[HSE06] Ti7PtC5 (space group Cm), far pair: DOS within ~0.4 eV of EF = 0.357 states/eV per atom
[AM05] Sc3PdNi2 (space group P4/mmm): DOS within ~0.4 eV of EF = 0.689 states/eV per atom
[HSE06] Mg2FeCu7In2 (space group Pm), far pair: DOS within ~0.4 eV of EF = 0.338 states/eV per atom, DOS spin polarization near EF = -0.38 %, M_tot per cell = 5.595 μ_B, largest single-site spin moment (m_max) = 3.042 μ_B
[PBEsol] UCu2Si2 (space group P4/nmm), neutral Si vacancy (5-fold site), 30-atom cell: DOS within ~0.4 eV of EF = 1.433 states/eV per atom, DOS spin polarization near EF = 67.07 %, M_tot per cell = 12.22 μ_B, largest single-site spin moment (m_max) = 1.860 μ_B
[r2SCAN] BaAuAl2Ge (space group I4mm), neutral Ba-site vacancy (V_Ba), 25-atom cell: DOS within ~0.4 eV of EF = 0.333 states/eV per atom
[PBEsol] MgScRh4 (space group F-43m), neutral Mg-site vacancy (V_Mg), 24-atom cell: DOS within ~0.4 eV of EF = 0.946 states/eV per atom
[r2SCAN] triiron aluminide (space group Cmcm): DOS within ~0.4 eV of EF = 0.551 states/eV per atom, DOS spin polarization near EF = -43.31 %, largest single-site spin moment (m_max) = 2.467 μ_B [experimental value: Fe3Al (Fm-3m): ordered moment = 1.46 μB (for Fe, Fe II site, average)]
[PBEsol] La2Ni2O5 (space group C2/c) (remark: doubtful: the moment doesn't fit the electron count, so bands are partly filled on this k-mesh): DOS within ~0.4 eV of EF = 0.255 states/eV per atom, DOS spin polarization near EF = -37.93 %, largest single-site spin moment (m_max) = 0.964 μ_B